compound & case & functional & remark & result \\
\hline
Si(110), with one H on each top Si atom & etch step (*Si)(*SiH)2SiH + HF(g) → (*Si)(*SiH)2SiF + H2(g) (HF replacing H), 1.25 nm² cell & HSE06-D3(BJ)//r²SCAN+rVV10 with a CCSD(T) cluster correction & r2SCAN+rVV10 missed its lab check on barriers & ΔE‡ relative to the adsorbed reactants 1.67 eV; E(TS) − E(separated reactants) 1.58 eV; reverse activation barrier with respect to the adsorbed final state 2.53 eV \\
amorphous SiO2 with 4.1×10¹⁴ OH/cm² & reaction OH* + pyrrole → NC4H4* + H2O, 1.45 nm² surface unit cell & rev-vdW-DF2//r²SCAN+rVV10 & r2SCAN+rVV10 missed its lab check on barriers; an approximate top, which may be no true saddle; one patch of a glass that a learned potential made; the adsorbed and transition states count from slightly different forms of the surface; the slab has a lower form & transition-state energy relative to the adsorbed state 1.68 eV \\